First-principles data

At the LAK on r²SCAN geometries level, an O atom (bonded to 1 In, 1 Ga and 1 Zn at 1.91 to 2.01 Å) in InGaZnO₄ (amorphous) (melt-quench model no. 2, without defects) (remark: such values missed their lab check; a learned potential made the glass) shows a ¹⁷O quadrupole coupling C_Q (eQV_zz/h) of 4.26 MHz.